According to HSE06, Sc₂Si₃ in #43 has a D(E) averaged from about 0.2 eV below to about 0.2 eV above E_F of 0.303 states/eV per atom. According to r2SCAN, SnGe in #156 (under an applied pressure of 1.5 GPa) has a D(E) averaged from about 0.2 eV below to about 0.2 eV above E_F of 0.118 states/eV per atom. At the r2SCAN level, VPdNi₂Ge₂ in #99 (under an applied pressure of 5 GPa) shows a D(E) averaged from about 0.2 eV below to about 0.2 eV above E_F of 0.833 states/eV per atom. According to LDA (VWN), TaTiSiC₃ in #156 has a D(E) averaged from about 0.2 eV below to about 0.2 eV above E_F of 0.370 states/eV per atom. At the HSE06 level, Sc₂RhAu in #123 (remark: doubtful: differences from other cells or methods may come from unequal k-meshes, smearings or other settings) shows a D(E) averaged from about 0.2 eV below to about 0.2 eV above E_F of 0.387 states/eV per atom. According to HSE06, ScPdCuGe2 in I-4m2 (-3.6% biaxial strain in the (001) plane, other dimensions held) has a D(E) averaged from about 0.2 eV below to about 0.2 eV above E_F of 0.276 states/eV per atom, an E(ε) − E(0) of 34.92 meV atom⁻¹ and a direction-averaged in-plane stress σ_ip (positive for tension) of -10.46 GPa. According to WC+SOC, ScPtPd₂ in #123 has a D(E) averaged from about 0.2 eV below to about 0.2 eV above E_F of 0.749 states/eV per atom and a mean carrier speed at the Fermi energy of 3.501 10⁵ m/s. At the PBEsol level, ScRhGaAl₄ in #123 shows a D(E) averaged from about 0.2 eV below to about 0.2 eV above E_F of 0.282 states/eV per atom, a G_Hill of 67.29 GPa, an E_Hill of 166.9 GPa, an elastic stiffness c11 of 217.6 GPa, an elastic stiffness c12 of 37.74 GPa and an elastic stiffness c13 of 63.02 GPa. According to HSE06, Pb₇Sn₃ in #12 ((001)-plane biaxial strain: +1%) has a D(E) averaged from about 0.2 eV below to about 0.2 eV above E_F of 0.448 states/eV per atom, an E(ε) − E(0) of 1.459 meV atom⁻¹ and a direction-averaged in-plane stress σ_ip (positive for tension) of 0.805 GPa. According to HSE12, Ca2RuGa3 in R-3m has a D(E) averaged from about 0.2 eV below to about 0.2 eV above E_F of 0.346 states/eV per atom. At the MS-PBEl level, Nb₄Au₃ in #191 (in the unit cell of Nb₄Cu₃) (remark: doubtful) shows a D(E) averaged from about 0.2 eV below to about 0.2 eV above E_F of 0.679 states/eV per atom. At the PBEsol level, ZrIrZnIn in #216 (-1% uniaxial strain parallel to [110]) shows a D(E) averaged from about 0.2 eV below to about 0.2 eV above E_F of 0.209 states/eV per atom, a mean carrier speed at the Fermi energy of 2.645 10⁵ m/s, an E(ε) − E(0) of 0.005 meV atom⁻¹ and a uniaxial tensile stress (negative in compression) of -0.096 GPa.